Computed values

We ran ωB97M-V/SMD//B3LYP-D4 with no outer waters on aqueous [MoO2(HPO4)(OH)(H2O)2]⁻ (distorted octahedral, singlet, ligand bound by 1 phosphoryl O, protonated at phosphoryl O; ligand, in any protonation state: phosphate) and found that its Wiberg bond order from Mo to the ligand's phosphoryl O is 0.60, its lowest Wiberg bond order from Mo to oxo is 1.72, its highest Wiberg bond order from Mo to oxo is 1.74, its Wiberg bond order from Mo to hydroxide is 0.76, its lowest Wiberg bond order from Mo to water is 0.18 and its highest Wiberg bond order from Mo to water is 0.19.